DFT results

Fe2Pt3Ni3 (P4mm)
functional: PBE
magnetic moment: 1.15 μB per atom

Cr4Ir7Sn6 (Im-3m)
functional: PBE
maximum spin magnetic moment on a single atom: 3.370 μB

WTa₃C₄ (C2/m)
functional: PBEsol+SOC
N(E) within ~0.2 eV of EF: 0.329 states/eV per atom

Co₁₁Ru (Pmm2), under biaxial strain of -3% in the (001) plane
functional: MACE-MPA-0 (machine-learned potential)
mean atomic volume: 10.8 Å³ per atom

Al₃Ga₃NSb₅ (P3m1)
functional: PET-OMAD-S (machine-learned potential)
remark: without LO-TO splitting
top zone-centre optical mode: 703 cm⁻¹

AlGaIn₂O₆ (P-6m2)
functional: mBJ
CBM effective mass: 0.35 m₀

Pt₄GeSi₃ (Pm), under biaxial strain of +1% in the (010) plane
functional: WC
N(E) within ~0.2 eV of EF: 0.239 states/eV per atom

berlinite (AlPO₄) (P3₁21)
functional: PBEsol
CBM effective mass: 0.51 m₀